Calculated properties

Rb6BiAs (space group P4/mmm) (at 4.5 GPa) was studied in PBE, where its volumetric strain equals -22.08 %.

Within PBE+D3(BJ), PtSeTe (space group P3m1) (at 3 GPa) is found to have a volumetric strain of -3.557 %.

Within PBEsol, tetragonal BaTiO3 (space group P4mm) (at 2 GPa) is found to have a volumetric strain of -1.484 %.

KTaO2S (space group #123) (at 20 GPa) was studied in PBE, where its volumetric strain equals -10.91 %.

Within PBEsol, Ru4Ir3 (space group #156) (at 6 GPa) is found to have a volumetric strain of -1.559 %.

HfNbGe2O8 (space group #115) (at 1.5 GPa) was studied in PBE, where its volumetric strain equals -1.088 %.

ZrTaNb4N6 (space group P3m1) (at 5 GPa) was studied in PBE, where its volumetric strain equals -1.605 %.

Within PBEsol, Cu4TiS4 (space group #121) (at 10 GPa) is found to have a volumetric strain of -8.236 %.

Within r²SCAN, PbAl2ZrO6 (space group #121) (at 15 GPa) is found to have a volumetric strain of -6.207 %.

Within PBEsol, Al2PSb (space group #123) (at 6 GPa) is found to have a volumetric strain of -6.233 %.

Within PBEsol, Cu2CoSiS4 (space group I-42m) (at 2.5 GPa) is found to have a volumetric strain of -2.473 %.

Within PBEsol, La2TiGaO6 (space group #123) (at 5 GPa) is found to have a volumetric strain of -2.403 %.

Within LDA, NaBiTi2O6 (space group #99) (at 2 GPa) is found to have a volumetric strain of -1.710 %.

Within PBEsol, Pb2HfTiO6 (space group #123) (at 15 GPa) is found to have a volumetric strain of -6.820 %.

ZrNb3Al2C2 (space group #156) (at 1.5 GPa) was studied in r²SCAN, where its volumetric strain equals -0.873 %.

Within PBEsol, AgLi2CuS2 (space group P-6m2) (at 8 GPa) is found to have a volumetric strain of -12.36 %.